Simulation summary

- Pt₅Mo₃ (Pbam): MEAM (force field) volume 14.8 Å³ per atom
- InAgPdCu (Pmm2): SevenNet-0 (machine-learned potential) shear modulus (Hill average) 18.83 GPa, Young's modulus (Hill average) 53.37 GPa, Poisson's ratio (Hill average) 0.417, longitudinal speed of sound in a polycrystal 3.669 km/s, transverse speed of sound in a polycrystal 1.384 km/s, elastic Debye temperature 183.4 K
- CuRu₄Ta₃ (Pmmm), +2% uniaxial strain along [001]: DFT-r2SCAN lattice constant a 3.201 Å, lattice constant b 4.306 Å, lattice constant c 8.820 Å, density 13.80 g/cm³, mean distance to the nearest neighbour 2.636 Å, shortest distance from Ta to its first shell of neighbours 2.572 Å
- V₂CrCN₂ (Fmmm), -1% biaxial strain in the (001) plane: DFT-r2SCAN (remark: doubtful) density of states within about 0.4 eV of the Fermi level 0.528 states/eV per atom, largest spin moment on one atom 1.908 μB, energy relative to the unstrained cell 3.122 meV/atom, mean in-plane stress, positive in tension -5.874 GPa
- CaCu₂GeTe₄ (C2): MACE-MPA-0 (machine-learned potential) volume 31.6 Å³ per atom
- Ga₄Co₅Mn (P4/mmm): DFT-PBEsol magnetic moment 0.47 μB per atom
- CoZrLiSi (F-43m), on the lattice of LiZrIrSi: DFT-PBEsol bulk modulus 89 GPa
- PtVSe₃Te (Cm), +1% biaxial strain in the (100) plane: HSE06+D3(BJ) calculated band gap 0.00 eV
- TaNbN2 (Pmm2), Pmm2 order with 25% unlike pairs: DFT-HSE06 density of states within about 0.4 eV of the Fermi level 0.092 states/eV per atom
- Al₄CuCo (C2/m): MACE-MPA-0 (machine-learned potential) (remark: without LO-TO splitting) highest zone-center phonon 386 cm⁻¹
- Re₂TiS₄Se₂ (P3m1), at 2 GPa: r²SCAN+D3(BJ) lattice constant a 3.311 Å, lattice constant c 18.17 Å, density 6.799 g/cm³, mean distance to the nearest neighbour 2.430 Å, shortest distance from Se to its first shell of neighbours 2.512 Å, longest distance from Se to its first shell of neighbours 2.518 Å
- Al₈Au (I4/mmm), -0.75% biaxial strain in the (100) plane: DFT-r2SCAN lattice constant c 3.946 Å, density 4.832 g/cm³, mean distance to the nearest neighbour 2.801 Å, shortest distance from Al to its first shell of neighbours 2.794 Å, longest distance from Al to its first shell of neighbours 2.856 Å, strain normal to the (100) plane 0.534 %
- Zn₈Cd₃ (C2/m): HISS density of states within about 0.4 eV of the Fermi level 0.249 states/eV per atom
- GaAg₂PdSc₄ (R-3m): DFT-r2SCAN density of states within about 0.2 eV of the Fermi level 0.723 states/eV per atom, shear modulus (Hill average) 36.27 GPa, Young's modulus (Hill average) 96.61 GPa, elastic constant C11 150.1 GPa, elastic constant C12 75.05 GPa, elastic constant C13 62.07 GPa
- Al2Ga2S5Se (C2): DFT-r2SCAN hole mass (harmonic mean over directions) 0.649 m_e
- Ti5Zn3 (Cmmm), on the lattice of Ti5Al3: DFT (LDA) density of states within about 0.2 eV of the Fermi level 1.297 states/eV per atom
- InGa₅P₂Bi₄ (P3m1): DFT-PBEsol formation energy 0.04 eV per atom
- Ag15P4S16Cl3 (I-43d), -1.5% biaxial strain in the (110) plane: DFT-HSE06 calculated smallest direct gap 2.573 eV, energy relative to the unstrained cell 1.639 meV/atom, mean in-plane stress, positive in tension -0.778 GPa
- Ni₃BaSi (P4/nmm): DFT-PBEsol bulk modulus 97 GPa
- Mg₃SiS₂F₆ (P-3m1): DD-r²SCANH calculated smallest direct gap 6.493 eV
- NpCs₂I₆ (Fm-3m): DFT-PBEsol formation energy -1.32 eV per atom
- Sb₃Ga₃N₅As (P3m1), +1% biaxial strain in the (0001) plane, other dimensions held: HSE06+D3(BJ) density of states within about 0.4 eV of the Fermi level 0.153 states/eV per atom
- PbCoRuO₆ (P312): DFT-r2SCAN lattice constant a 5.046 Å, lattice constant c 4.896 Å, density 7.125 g/cm³, mean distance to the nearest neighbour 1.927 Å
- Hg₄Cd₂S₃Se₃ (P3m1): Stillinger-Weber (force field) (remark: without LO-TO splitting) highest zone-center phonon 344 cm⁻¹